O3-TiNaO2 (10-17) surface by r²SCAN -> surface energy per unit area 0.98 J/m^2
Y4Si3H4Br4F10 [P-1] by an independent-particle absorption spectrum (r2SCAN, shifted to HSE06's gap) -> calculated energy of the absorption threshold above the fundamental gap 0.02 eV, birefringence at a wavelength of 589 nm 0.362, n(589 nm) 1.88
Na3BeF5 [I4/mcm] by r²SCAN -> modulus of elasticity in shear 27 GPa, elastic modulus (E) 69 GPa
yttrium tin selenide Y2SnSe2 [P4/nmm] by rev-vdW-DF2 -> density 6.07 g/cc, decomposition energy ΔEd (compound minus competing phases) 22 meV per atom, electronic DOS g(EF) 0.34 per eV per atom
Sc4Rh3Ir intermetallic [I4/mmm], (114) surface by r²SCAN -> surface energy per unit area 1.88 J/m^2
W3Al intermetallic [Pm-3n] by r²SCAN -> bulk modulus B 268 GPa
Mo4TcGeB2 [I4/mcm] by anisotropic Eliashberg theory in r2SCAN -> anisotropic Eliashberg Tc (r2SCAN) 16.0 K
NbTi2Zr2Sr5N10 [P4] by r2SCAN+rVV10 -> modulus of elasticity in shear 49 GPa, elastic modulus (E) 131 GPa